Compound  Symmetry  System  Theory  Remark  Result
a-InGaZnO4 (cooling rate 270 K/ps)  -  Zn atom (bonded to 3 O; to 4 O without the defect; 2.47 Å from the defect) at an O vacancy (charge 0; the missing O was bonded to 1 In, 1 Ga and 2 Zn; nearest metals Zn at 1.8 Å, Ga at 1.9 Å, In at 2.0 Å, Zn at 2.5 Å and Zn at 3.7 Å)  r²SCAN  not checked against measurements; a learned potential made the glass; with the core hole its sign may differ  initial-state Zn 1s core-level shift (CLS) from the mean Zn binding energy in the defect-free film 0.59 eV; initial-state Zn 1s core-level shift (CLS) from the same atom's binding energy in the pristine structure 0.73 eV
Ti2CN  I41/amd, No. 141  molybdenum at an interstitial site (Mo_i), chemically ordered alloy  optB86b-vdW on r2SCAN geometries  not checked against measurements  E_sol(Mo) vs. bulk Mo 9.62 eV